Calculated properties

Q: What does DFT-r2SCAN give for cubic Y4Pt4SnGe3 in P-43m, No. 215 (remark: doubtful: the cell and its end members may not have kept one structure)?
A: The mixing enthalpy with respect to F-43m YPtSn and F-43m YPtGe is 10.36 meV/atom.

Task: estimate the DFT (LDA) result for tetragonal Y2Pt2SnGe in P-4m2, No. 115 (remark: doubtful: it includes the strain energy of another functional's geometry).
Answer: mixing enthalpy with respect to F-43m YPtSn and F-43m YPtGe 12.77 meV/atom